Calculated properties

Crystal & Case & Method & Remark & ¹⁷O quadrupolar coupling constant C_Q [MHz] & Quadrupole asymmetry parameter η \\
\hline
amorphous InGaZnO4 & O atom (of a hydroxyl; neighbours Zn at 2.08 Å (which has 4 O), In at 2.22 Å (6 O), Zn at 2.26 Å (5 O); H at 0.969 Å; 0.97 Å from the defect) at interstitial H (charge -1; as a hydroxyl; nearest metals Zn at 2.4 Å, Zn at 2.5 Å, In at 2.6 Å, Zn at 3.0 Å and Ga at 3.4 Å) & LAK on r2SCAN geometries & such values missed their lab check; a learned potential made the glass; metals trap two of the electrons, and in HSE06 such forms are almost never as stable as charge +1 & -7.03 & 0.50 \\